formula & system & functional & remark & number of broken back bonds per cell \\
\hline
GaN(0001) with 75% of the surface Ga atoms terminated by NH2 and 25% by NH3, after adsorption of 5.7 HCl/nm² & lateral cell area of 1.05 nm² & r2SCAN+rVV10 & a rebuilt layer, which a real surface needn't reach; the polar slab has an unscreened field & 9 \\
initially bare Rh(111), after adsorbing 12.1 F per nm² & 0.75 nm² cell & r2SCAN+rVV10 & a rebuilt layer, which a real surface needn't reach; r2SCAN+rVV10's magnetism here may be an artefact & 9 \\
hydroxylated rutile SnO2(110) with 4.7 terminal and 4.7 bridging OH per nm², after replacement of 7.0 OH per nm² by Br & lateral cell area of 1.29 nm² & r2SCAN+rVV10 & sensitive to the slab's thickness & 0 \\